We ran DFT-PBE on In3Ag5O4 [C2/m] and found that its mean distance from the Ag site to its 2 nearest neighbours is 2.096 Å. When InAg7O4 [P2/m] is calculated with DFT-PBE, the mean distance from the Ag site to its 2 nearest neighbours is 2.097 Å.